Simulation summary

Within GGA-PBEsol, Cl2HfI4K2 (C2/m, #12) is found to have a m_h* (harmonic average over directions) of 0.933 m₀.

AgPtTi6 (Pm-3, #200) was studied in GGA-PBEsol, where its resistivity ρ at 300 K equals 52.8 micro-ohm cm.

Within r²SCAN, CdPtV6 (Pm-3, #200) (using the V6PtIn cell parameters) (remark: doubtful) is found to have a λ of 0.944 and a mean free path of electrons at 300 K of 1.081 nm.

Pb3S4SeSn2 (R3m, #160) ((0001) in-plane biaxial strain of +0.8%) was studied in r²SCAN, where its cell length a equals 4.236 Å, its theoretical density equals 6.676 g cm⁻³, its average nearest-neighbor distance ⟨d_NN⟩ equals 2.961 Å, its minimum first-shell coordination distance d_min of S equals 2.928 Å, its longest S bond length in the first coordination shell equals 2.997 Å and its out-of-plane strain normal to (0001) equals -0.673 %.

Within TPSS, C2GeSi2Sn (P3m1, #156) is found to have a density of electronic states g(E) within roughly 0.2 eV on either side of the Fermi level of 0.142 states/eV per atom.

Experiment gives unstrained GaS (GaS type, P63/mmc) a = 3.585 Å. Experiment gives unstrained GaS (P63/mmc) a density of 3.8 g/cm³. beta-GaS (P6_3/mmc, #194) (ε_[0001] = -0.75%, uniaxial) was studied in r2SCAN+D3(BJ), where its cell length a equals 3.579 Å, its lattice constant c equals 15.37 Å, its theoretical density equals 3.965 g cm⁻³, its average nearest-neighbor distance ⟨d_NN⟩ equals 2.326 Å, its minimum first-shell coordination distance d_min of Ga equals 2.326 Å and its longest Ga bond length in the first coordination shell equals 2.432 Å.

Mg2ZnSTe2 (Imm2) was studied in PBEsol+D3 (remark: without LO-TO splitting), where its highest Γ-point phonon frequency equals 347 cm⁻¹.

Within vdW-DF3-opt1, Ba2Cd3Ge4Zn (C222, #21) (using the Ba2MgCd3Ge4 cell parameters) (remark: doubtful) is found to have a density of electronic states g(E) within roughly 0.2 eV on either side of the Fermi level of 0.385 states/eV per atom.

CsF6KPb (P3m1, #156) was studied in DD-RSH-CAM, where its calculated E_gap equals 9.15 eV.

AgMg4Zn (Cmmm, #65) was studied in MACE-MPA-0 (machine-learned potential) (remark: doubtful: the cell and its end members may not have kept one structure), where its enthalpy of mixing ΔH_mix from the P-62m end members AgZn5 and AgMg5 equals -42.04 meV atom⁻¹.

Within LDA (VWN), L12 Ir3Nb ((001) in-plane biaxial strain of +1.5%) is found to have a density of electronic states g(E) within roughly 0.2 eV on either side of the Fermi level of 0.427 states/eV per atom and a mean Fermi speed of 5.862 10⁵ m/s.

ordered Ta1.5Nb1.5S2 (Amm2, #38) was studied in rev-vdW-DF2, where its V/N equals 17.4 A^3/atom.